Calculated properties

optB86b-vdW on r2SCAN geometries gives Ca migration by the vacancy mechanism in NbB2 in P6/mmm (on Nb's site, paired with a vacancy of Nb) (remark: the same calculation in r2SCAN missed its lab check) an activation energy of diffusion at a fixed vacancy concentration of 6.13 eV. optB86b-vdW on r2SCAN geometries predicts that vacancy-mediated Li diffusion in MoC in P-6m2, hexagonal (on Mo's site, paired with a vacancy of Mo) (remark: the same calculation in r2SCAN missed its lab check) has an activation energy of diffusion at a fixed vacancy concentration of 2.14 eV. r2SCAN meta-GGA predicts that Au migration by the vacancy mechanism in ZrSi2 in Cmcm (on Si's site, paired with a vacancy of Si, axes c < a < b) (remark: this method missed its lab check) has an activation energy of diffusion at a fixed vacancy concentration of 1.64 eV. RPBE on r2SCAN geometries predicts that vacancy-mediated Be diffusion in ZrB2 in P6/mmm, hexagonal (on Zr's site, paired with a vacancy of Zr) (remark: the same calculation in r2SCAN missed its lab check; may not be converged with the cell's size; an upper bound) has an activation energy of diffusion at a fixed vacancy concentration of 4.15 eV. optB86b-vdW on r2SCAN geometries gives vacancy-mediated Be diffusion in NbSi2 in P6222, hexagonal (on Si's site, paired with a vacancy of Si) (remark: the same calculation in r2SCAN missed its lab check) an activation energy of diffusion at a fixed vacancy concentration of 0.88 eV. r2SCAN meta-GGA predicts that Mg migration by the vacancy mechanism in RhAl in Pm-3m (on Rh's site, paired with a vacancy of Rh) (remark: this method missed its lab check; an upper bound) has an activation energy of diffusion at a fixed vacancy concentration of 3.55 eV. optB86b-vdW on r2SCAN geometries predicts that vacancy-mediated Pd diffusion in TaSi2 in P6222, hexagonal (on Ta's site, paired with a vacancy of Ta) (remark: the same calculation in r2SCAN missed its lab check; an upper bound) has an activation energy of diffusion at a fixed vacancy concentration of 5.03 eV. optB86b-vdW on r2SCAN geometries gives vacancy-mediated Pt diffusion in MoP in P-6m2, hexagonal (on Mo's site, paired with a vacancy of Mo) (remark: the same calculation in r2SCAN missed its lab check; a structure wasn't relaxed in its final electronic state; a saddle isn't fully relaxed; an upper bound) an activation energy of diffusion at a fixed vacancy concentration of 3.51 eV. PBEsol on r2SCAN geometries gives vacancy-mediated Sb diffusion in V2AlC in P63/mmc, hexagonal (on Al's site, paired with a vacancy of Al) (remark: the same calculation in r2SCAN missed its lab check) an activation energy of diffusion at a fixed vacancy concentration of 0.35 eV. r2SCAN meta-GGA gives Sb migration by the vacancy mechanism in NiSi in Pnma (on Si's site, paired with a vacancy of Si, axes b < a < c) (remark: this method missed its lab check; an upper bound) an activation energy of diffusion at a fixed vacancy concentration of 0.97 eV. PBEsol on r2SCAN geometries gives Re migration by the vacancy mechanism in Mo3Si in Pm-3n (on Mo's site, paired with a vacancy of Mo) (remark: the same calculation in r2SCAN missed its lab check) an activation energy of diffusion at a fixed vacancy concentration of 2.89 eV. optB86b-vdW on r2SCAN geometries gives vacancy-mediated Ta diffusion in ScAl in Pm-3m, cubic (on Al's site, paired with a vacancy of Al) (remark: the same calculation in r2SCAN missed its lab check; the whole cell distorts, so it may depend on the cell's size; an upper bound) an activation energy of diffusion at a fixed vacancy concentration of 2.82 eV. RPBE on r2SCAN geometries predicts that Ti migration by the vacancy mechanism in NiSi2 in Fm-3m (on Ni's site, paired with a vacancy of Ni) (remark: the same calculation in r2SCAN missed its lab check; an upper bound) has an activation energy of diffusion at a fixed vacancy concentration of 1.15 eV. r2SCAN meta-GGA gives Sb migration by the vacancy mechanism in TiTaN2 in I41/amd (an ordered alloy, on N's site, paired with a vacancy of N) (remark: this method missed its lab check) an activation energy of diffusion at a fixed vacancy concentration of 2.37 eV. r2SCAN meta-GGA predicts that vacancy-mediated Zn diffusion in TiSi in Pnma, orthorhombic (on Si's site, paired with a vacancy of Si, axes b < c < a) (remark: this method missed its lab check) has an activation energy of diffusion at a fixed vacancy concentration of 3.05 eV. PBEsol on r2SCAN geometries predicts that Ca migration by the vacancy mechanism in Ti2N in P42/mnm (on Ti's site, paired with a vacancy of Ti) (remark: the same calculation in r2SCAN missed its lab check) has an activation energy of diffusion at a fixed vacancy concentration of 2.06 eV. r2SCAN meta-GGA gives Mn migration by the vacancy mechanism in TiB2 in P6/mmm (on Ti's site, paired with a vacancy of Ti) (remark: this method missed its lab check; may not be converged with the cell's size) an activation energy of diffusion at a fixed vacancy concentration of 5.48 eV. r2SCAN meta-GGA predicts that vacancy-mediated Mn diffusion in RhSi in Pnma, orthorhombic (on Rh's site, paired with a vacancy of Rh, axes b < a < c) (remark: this method missed its lab check; an upper bound) has an activation energy of diffusion at a fixed vacancy concentration of 2.81 eV. RPBE on r2SCAN geometries gives vacancy-mediated Sb diffusion in TiSi2 in Fddd, orthorhombic (on Si's site, paired with a vacancy of Si, axes a < b < c) (remark: the same calculation in r2SCAN missed its lab check) an activation energy of diffusion at a fixed vacancy concentration of 0.45 eV. RPBE on r2SCAN geometries predicts that vacancy-mediated Sc diffusion in TiAl3 in I4/mmm, tetragonal (on Al's site, paired with a vacancy of Al) (remark: the same calculation in r2SCAN missed its lab check; an upper bound) has an activation energy of diffusion at a fixed vacancy concentration of 0.96 eV. PBEsol on r2SCAN geometries gives vacancy-mediated Pd diffusion in TiC in Fm-3m, cubic (on C's site, paired with a vacancy of C) (remark: the same calculation in r2SCAN missed its lab check) an activation energy of diffusion at a fixed vacancy concentration of 2.49 eV. PBEsol on r2SCAN geometries predicts that vacancy-mediated Cu diffusion in Ni2Al3 in P-3m1, trigonal (on Ni's site, paired with a vacancy of Ni) (remark: the same calculation in r2SCAN missed its lab check) has an activation energy of diffusion at a fixed vacancy concentration of 2.73 eV. r2SCAN meta-GGA gives V migration by the vacancy mechanism in HfB2 in P6/mmm (on Hf's site, paired with a vacancy of Hf) (remark: this method missed its lab check; may not be converged with the cell's size) an activation energy of diffusion at a fixed vacancy concentration of 5.74 eV. RPBE on r2SCAN geometries predicts that vacancy-mediated Mo diffusion in Ni3Si in Pm-3m, cubic (on Ni's site, paired with a vacancy of Ni) (remark: the same calculation in r2SCAN missed its lab check; an upper bound) has an activation energy of diffusion at a fixed vacancy concentration of 0.68 eV. PBEsol on r2SCAN geometries gives vacancy-mediated Ni diffusion in ZrC in Fm-3m, cubic (on Zr's site, paired with a vacancy of Zr) (remark: the same calculation in r2SCAN missed its lab check; a lower path may be missing) an activation energy of diffusion at a fixed vacancy concentration of 1.82 eV. RPBE on r2SCAN geometries predicts that Sc migration by the vacancy mechanism in TiN in Fm-3m (on Ti's site, paired with a vacancy of Ti) (remark: the same calculation in r2SCAN missed its lab check) has an activation energy of diffusion at a fixed vacancy concentration of 3.57 eV. RPBE on r2SCAN geometries gives vacancy-mediated Ag diffusion in Ru2Al3 in I4/mmm, tetragonal (on Ru's site, paired with a vacancy of Ru) (remark: the same calculation in r2SCAN missed its lab check; an upper bound) an activation energy of diffusion at a fixed vacancy concentration of 2.86 eV. r2SCAN meta-GGA gives vacancy-mediated Sb diffusion in Ti3SiC2 in P63/mmc, hexagonal (on Si's site, paired with a vacancy of Si) (remark: this method missed its lab check) an activation energy of diffusion at a fixed vacancy concentration of 0.61 eV. RPBE on r2SCAN geometries predicts that vacancy-mediated Be diffusion in HfN in Fm-3m, cubic (on Hf's site, paired with a vacancy of Hf) (remark: the same calculation in r2SCAN missed its lab check) has an activation energy of diffusion at a fixed vacancy concentration of 2.88 eV. r2SCAN meta-GGA gives vacancy-mediated Ga diffusion in RuSi in Pm-3m, cubic (on Ru's site, paired with a vacancy of Ru) (remark: this method missed its lab check; may not be converged with the cell's size) an activation energy of diffusion at a fixed vacancy concentration of 3.31 eV. RPBE on r2SCAN geometries predicts that vacancy-mediated Cd diffusion in MoSi2 in I4/mmm, tetragonal (on Si's site, paired with a vacancy of Si) (remark: the same calculation in r2SCAN missed its lab check; may not be converged with the cell's size) has an activation energy of diffusion at a fixed vacancy concentration of 0.78 eV. optB86b-vdW on r2SCAN geometries gives vacancy-mediated Re diffusion in OsAl in Pm-3m, cubic (starting from Re on Os's site and a vacancy of Os, whose lowest pair has Re moved to Al's site) (remark: the same calculation in r2SCAN missed its lab check; an upper bound) an activation energy of diffusion at a fixed vacancy concentration of 2.71 eV.